The Te_{Se} defect (site 1 of 4) in In₇GaSe₄S₄ [P1, triclinic] (1 of 8 replaced) was studied in r2SCAN+D3(BJ), where its computed maximum bandgap in the neighbourhood of the Fermi energy equals 1.033 eV and its computed ε(lowest unoccupied) − ε(highest occupied) equals 1.033 eV.
the calcium lanthanum palladium germanide CaLaPd₄Ge₂ [P6̄m2, hexagonal] was studied in PET-OMat-S (machine-learned potential), where its lowest Γ-point phonon frequency excluding acoustic modes (imaginary reported as negative) equals 50.77 cm^-1.
Within PBEsol+D3, a neutral Se vacancy (site 1 of 3) in HgZn5S3Se3 [Pmm2] (24-atom cell, from the pure elements) (remark: doubtful: it includes the strain energy of another functional's geometry) is found to have an E_form of 2.50 eV.
Ti3PdPt2In3 [P-6] was studied in r2SCAN meta-GGA, where its V/N equals 17.6 Å³ per atom.